Computed values

crystal	symmetry	case	method	remark	result
LiSe8	C2/m, No. 12	-	BEEF-vdW	-	electronic DOS in a window of about ±0.2 eV centered on the Fermi energy 0.334 states/eV per atom
HfPd2Mn	I4/mmm	-	r2SCAN meta-GGA	-	electronic DOS in a window of about ±0.2 eV centered on the Fermi energy 0.617 states/eV per atom; Fermi-surface average of vF 3.965 10⁵ m/s; spin polarization ratio near the Fermi energy -36.96 %; largest on-site spin moment 4.092 Bohr magnetons
YLuAgO2	I4mm, No. 107	-	rev-vdW-DF2	-	electronic DOS in a window of about ±0.2 eV centered on the Fermi energy 0.204 states/eV per atom
HfTiMoCo	P4mm, No. 99	-	r²SCAN+rVV10	-	electronic DOS in a window of about ±0.2 eV centered on the Fermi energy 0.818 states/eV per atom; Fermi-surface average of vF 3.879 10⁵ m/s; spin polarization ratio near the Fermi energy -1.14 %; largest on-site spin moment 1.212 Bohr magnetons
LaAu2Zn2B	P4/mmm, No. 123	-	DFT (PBEsol)	-	electronic DOS in a window of about ±0.2 eV centered on the Fermi energy 0.606 states/eV per atom; arithmetic mean of the Voigt and Reuss shear moduli 46.78 GPa; Young's modulus (Voigt–Reuss–Hill average) 123.8 GPa; single-crystal elastic constant C11 210.7 GPa; single-crystal elastic constant C12 85.15 GPa; single-crystal elastic constant C13 70.18 GPa
Ti2VCN2	I4/mmm, No. 139	at the lattice parameters of Ti2HfCN2	DFT (PBEsol)	-	electronic DOS in a window of about ±0.2 eV centered on the Fermi energy 0.498 states/eV per atom
VMn2	C2/m	-	MS-B86bl	doubtful	electronic DOS in a window of about ±0.2 eV centered on the Fermi energy 0.668 states/eV per atom; spin polarization ratio near the Fermi energy -24.57 %; largest on-site spin moment 3.318 Bohr magnetons
NbPt3	P4/mmm, No. 123	-	HSEsol	-	electronic DOS in a window of about ±0.2 eV centered on the Fermi energy 0.543 states/eV per atom; Fermi-surface average of vF 7.778 10⁵ m/s